compound & space group & system & theory & remark & ²⁷Al Fermi contact coupling A$_{iso}$ [MHz] & axial hyperfine coupling constant b of ²⁷Al with A∥ = a + 2b [MHz] \\
\hline
wurtzite aluminum nitride & P6$_{3}$mc & ($\mathrm{V_{Al}}$–$\mathrm{B_{Al}}$) defect complex, charge 0, spin 3/2, about C1 symmetry, nucleus: Al with 4 N at 1.87 to 1.93 Å, 1.93 Å from the atom with the most spin & HSE06 & the isotropic part lacks core polarization & -8.93 & 0.21 \\
alpha-alumina & - & ($\mathrm{V_{O}}$–$\mathrm{Cl_{O}}$) defect complex, charge 0, spin 1/2, about C1 symmetry, nucleus: Al with 2 O at 1.85 to 1.93 Å and 1 Cl at 2.27 Å, with the most spin & HSE06 & the isotropic part lacks core polarization & 16.2 & 43.1 \\